At the r2SCAN level, the Σ5 (210)[001] symmetric tilt grain boundary in bcc W shows a d$_{min}$(W-W) of 2.52 Å. At the r2SCAN level, W at the Σ3 (112)[1-10] symmetric tilt grain boundary (coherent twin) in bcc Mo (substituting for Mo, 8.22 solute atoms per nm²) (remark: the solute's site lies off the boundary plane) shows a d$_{min}$(W-W) of 2.73 Å, a shortest W-Mo contact of 2.77 Å, a Bader charge on the tungsten solute of -0.15 e and an expansion normal to the boundary relative to the clean boundary of 0.01 Å.